{"formula": "m-zirconium oxide", "case": "defect pair of a Sc-on-Zr substitution and a Ta-on-Zr substitution, charge +1, spin 1/2, about C1 symmetry, nucleus: Zr with 7 O at 2.06 to 2.23 Å, 2.2 Å from the atom with the most spin", "xc": "r²SCAN on HSE06 geometries", "quadrupolar coupling constant of ⁹¹Zr [MHz]": -24.1, "atomic spin population (Voronoi partitioning) [electrons]": -0.014}